Simulation summary

formula; space group; system; functional; remark; result
Cu2O(111) (clean surface); -; "Al atom (in C4H10Al; bonded to 2 C, and to 2 O of the surface) of reacted AlEt3 (split into C4H10Al (on Cu and O) and C2H5O (with O from the slab, with no bond to the surface)), θ = 0.81 nm⁻²"; r²SCAN on r²SCAN+rVV10 geometries; "another termination may be more stable; the surface is metastable, as it has a lower form; other products may be lower"; "atoms-in-molecules (AIM) charge on Al in the ground state 2.36 e; final-state Bader charge of Al, including the core-hole charge 2.54 e; adsorbate's uptake of Bader electrons in response to core ionisation (overstates the charge transfer) 0.28"
bare GaN(10-10); -; "Al atom (in AlCl2; bonded to 2 Cl, and to 2 N and Ga of the surface) of reacted AlCl3 (split into AlCl2 (on Ga and N) and Cl (on Ga)), coverage 1.01 per nm²"; r²SCAN on r²SCAN+rVV10 geometries; other products may be lower; "atoms-in-molecules (AIM) charge on Al in the ground state 2.39 e; final-state Bader charge of Al, including the core-hole charge 2.54 e; adsorbate's uptake of Bader electrons in response to core ionisation (overstates the charge transfer) 0.46"
monoclinic HfO2; P2_1/c, no. 14; hafnium-site aluminum paired with lithium at an interstitial site, charge 0, atom: Al with 5 O at 1.82 to 2.01 Å and 1 Li at 2.37 Å, part of the defect; DFT-r2SCAN; -; QTAIM atomic charge of Al in the ground state 2.50 e
hydroxylated monoclinic ZrO2 (-111) facet with 4.5 μ-OH groups per nm²; -; "Al atom (in CH3AlCl; bonded to C and Cl, and to 2 O of the surface) of the adsorbed product of the step O-H* + AlMe2Cl → O-AlMeCl* + CH4, θ = 0.75 nm⁻²"; r²SCAN on r²SCAN+rVV10 geometries; the product may have lower forms; "atoms-in-molecules (AIM) charge on Al in the ground state 2.38 e; final-state Bader charge of Al, including the core-hole charge 2.64 e; adsorbate's uptake of Bader electrons in response to core ionisation (overstates the charge transfer) 0.32"
cubic RuSi; Pm-3m, no. 221; ruthenium-site aluminum; DFT-r2SCAN; -; "q_Bader(Al) 2.17 e; Al magnetic moment 0 Bohr magnetons; V_rel 3.6 Å³; minimum Al-Si distance 2.59 Å; minimum Al-Ru distance 2.86 Å"
adsorbate-free Al(111); -; "surface Al atom (bonded to H and 9 Al; level with the adsorbate-free surface's top heavy atom) beside the adsorbed product of the step OMe* → H2C=O* + H* (earlier: OMe is adsorbed alone), θ = 0.91 nm⁻²"; r²SCAN on r²SCAN+rVV10 geometries; the product may have lower forms; "atoms-in-molecules (AIM) charge on Al in the ground state 0.41 e; final-state Bader charge of Al, including the core-hole charge -1.04 e"
amorphous Al2O3 with a surface OH density of 7.2 nm⁻²; -; "surface Al atom (bonded to 4 O, and to O of the adsorbate; 1.8 Å below the adsorbate-free surface's top heavy atom) beside intact adsorbed Hf(OiPr)4, θ = 0.45 nm⁻²"; r²SCAN on r²SCAN+rVV10 geometries; "one small patch, and a learned potential made the glass; the surface is metastable, as it has a lower form"; "atoms-in-molecules (AIM) charge on Al in the ground state 2.52 e; final-state Bader charge of Al, including the core-hole charge 2.96 e"
hexagonal La2O3; P-3m1, no. 164; lanthanum-site aluminum paired with lanthanum-site strontium, charge -1, atom: Al with 4 O at 1.79 to 1.81 Å, part of the defect; DFT-r2SCAN; -; QTAIM atomic charge of Al in the ground state 2.45 e
Ni3Si; Pm-3m; Al on Ni's site; DFT-r2SCAN; -; "q_Bader(Al) 2.21 e; Al magnetic moment 0 Bohr magnetons; V_rel 3.4 Å³; minimum Al-Ni distance 2.42 Å; minimum Al-Si distance 2.59 Å"
2H-AlN; -; aluminum-site titanium paired with aluminum-site zinc, charge state 0; DFT-r2SCAN; -; "average net Bader charge of 2 aluminum atoms at a distance of 4.1 Å from the defect centre 2.41 e; net Bader charge of one nitrogen atom located 4.4 Å from the centre of the defect -2.41 e; average net Bader charge of 2 aluminum atoms at a distance of 4.4 Å from the defect centre 2.41 e"
hexagonal HfB2; P6/mmm, no. 191; Al_i migration; DFT-r2SCAN; -; "QTAIM (Bader) net atomic charge of Al at the saddle point 1.79 e; magnetic moment of Al at the transition state 0 Bohr magnetons; relaxation volume ΔV_rel at the transition state 19.7 Å³; shortest Al–B separation in the transition-state geometry 1.92 Å; shortest Al–Hf separation in the transition-state geometry 2.18 Å"